- IrSi2 (space group #140): r²SCAN (remark: without LO-TO splitting) highest optical phonon frequency at Γ 469 cm⁻¹
- BeHg3S4 (space group #215): optB88-vdW (remark: doubtful: the gap is so narrow that the bands may be inverted) directional harmonic mean hole mass ⟨1/mh*⟩⁻¹ 0.893 m_e